First-principles data

formula  space group  theory  E_f [eV atom⁻¹]  expt.
MgFe11O18  P1  r²SCAN+U  -1.74  -
monoclinic Ca2OClF  No. 12  r2SCAN  -3.33  -
Rb2KMnCl6  P21/c  r²SCAN+U+rVV10  -1.87  -
K3SmTb2Te6  C2/m  r²SCAN+rVV10  -1.67  -
cubic intermetallic SrCaAgSn  No. 216  r2SCAN  -0.54  -
trigonal rubidium lithium zirconium fluoride RbLiZrF6  No. 163  r2SCAN  -3.65  -
KInZrCl6  P-31c  r²SCAN+rVV10  -1.95  -
tetragonal lanthanum copper silver germanide La2Cu3AgGe4  No. 115  r2SCAN  -0.53  -
rhombohedral thallium plutonium bromide TlPu3Br8  No. 166  r²SCAN+U  -1.78  -
monoclinic Li6CoFe(CO3)2(PO4)2  No. 6  r²SCAN+U  -2.19  -
SmTbNBr3  C2/m  r²SCAN+rVV10  -2.13  -
monoclinic Sm(SO4)(OH)  No. 14  r2SCAN  -2.29  -
cubic rubidium copper mercury fluoride Rb4Cu3HgF12  No. 229  r2SCAN  -2.30  -
6H-PbI2  -  r²SCAN+rVV10  -0.73  PbI2 (CdI2 type, P-3m1): formation enthalpy = -41.85 kcal/mol, or -0.6049 eV/atom (298 K)
orthorhombic intermetallic WTcIr2  No. 63  r2SCAN  -0.38  -
Zr2Mo4In3C3  C2/c  r2SCAN  -0.35  -
orthorhombic intermetallic Mn3Co3Ga2  No. 47  r2SCAN  -0.21  -
tetragonal Ni5SiTe2  No. 139  r²SCAN+rVV10  -0.34  -
monoclinic Sr13Al6Si8O  No. 12  r2SCAN  -0.66  -
hexagonal vanadium silver gallium carbide V4AgGaC2  No. 187  r2SCAN  -0.43  -
zircon-type ErVO4  -  r2SCAN  -3.32  -
monoclinic potassium beryllium vanadium telluride KBeVTe3  No. 11  r²SCAN+rVV10  -0.70  -
Mn2HfAl  Fm-3m  r2SCAN  -0.20  -
rhombohedral cesium manganese chromium fluoride Cs2Mn3CrF12  No. 166  r²SCAN+U  -3.04  -